ωB97M-V//ωB97X-D3(BJ) gives gaseous WCl (name: tungsten monochloride) a W 6s share of the extra electron's orbital in the relaxed anion of 81 %, a W 5d share of the extra electron's orbital in the relaxed anion of 4 %, a share of the extra electron's orbital in the relaxed anion that lies outside the free atoms' occupied shells of 12 % and a root-mean-square radius of the extra electron's orbital in the relaxed anion of 2.3 Å.
ωB97M-V//ωB97X-D3(BJ) predicts that gaseous W(CO)2(PH3) (name: dicarbonyl(phosphine)tungsten) has a W 6s share of the extra electron's orbital in the relaxed anion of 48 %, a W 5d share of the extra electron's orbital in the relaxed anion of 11 %, a C 2s share of the extra electron's orbital in the relaxed anion of 6 %, a C 2p share of the extra electron's orbital in the relaxed anion of 4 %, a share of the extra electron's orbital in the relaxed anion that lies outside the free atoms' occupied shells of 24 % and a root-mean-square radius of the extra electron's orbital in the relaxed anion of 2.2 Å.